Calculated properties

[HSE06] YAG (YAG) (space group Ia-3d, cubic), W on the Y site, with the pure elements as reservoirs (remark: a hybrid suits this metal reservoir poorly; not checked against measurements): formation energy at the VBM for charge state -1 = 14.38 eV
[HSE06] baddeleyite (zirconia), Cr on the Zr site, with the pure elements as reservoirs (remark: a hybrid suits this metal reservoir poorly; not checked against measurements): formation energy at the VBM for charge state -2 = 12.29 eV
[r2SCAN+rVV10 with HSE06 band edges] 2H-tungsten disulfide, Ta on the W site, in the growth that favours it most, with chemical potentials relative to the elements of -3.17 eV for Ta and -2.29 eV for W (remark: not checked against measurements): formation energy at the VBM for charge state -1 = 0.22 eV, defect formation energy E^f for a mid-gap Fermi level = -0.57 eV
[r2SCAN with HSE06 band edges] rutile TiO2 (space group P42/mnm), Se on O's site, in the growth that favours it most, with chemical potentials relative to the elements of -0.68 eV for Se and -3.71 eV for O (remark: not checked against measurements): formation energy at the VBM for charge state +5 = -7.79 eV, formation energy at the VBM for charge state +4 = -6.23 eV, formation energy at the VBM for charge state +3 = -3.15 eV, formation energy at the VBM for charge state +2 = -1.21 eV, formation energy at the VBM for charge state +1 = 1.08 eV, formation energy at the VBM for charge state 0 = 2.81 eV
[r2SCAN with HSE06 band edges] monoclinic gallium oxide, Fe interstitial, in the growth that favours it most, with chemical potentials relative to the elements of 0 eV for Fe (remark: a lower state may be missing; not checked against measurements): formation energy at the VBM for charge state +2 = -2.93 eV, formation energy at the VBM for charge state +1 = 0.18 eV
[r2SCAN with HSE06 band edges + a polaron self-interaction correction] HfZrO4 (space group P-1), C on Zr's site, an ordered alloy, in the growth that favours it most, with chemical potentials relative to the elements of -1.89 eV for C and -9.04 eV for Zr (remark: not checked against measurements): formation energy at the VBM for charge state +1 = 1.17 eV
[r2SCAN with HSE06 band edges] cubic SrTiO3 (space group Pm-3m), interstitial Cr, in the growth that favours it most, with chemical potentials relative to the elements of 0 eV for Cr (remark: a lower state may be missing; not checked against measurements): formation energy at the VBM for charge state +4 = -6.12 eV, formation energy at the VBM for charge state +3 = -4.38 eV, formation energy at the VBM for charge state +2 = -2.63 eV, defect formation energy E^f for a mid-gap Fermi level = 0.54 eV
[r2SCAN+rVV10 with HSE06 band edges + a hydrogenic model with r2SCAN's band mass] α-tin monoxide, Nb on the Sn site, in the growth that favours it most, with chemical potentials relative to the elements of -3.07 eV for Nb and 0 eV for Sn (remark: an unsure finite-size correction; not checked against measurements): formation energy at the VBM for charge state 0 = 3.22 eV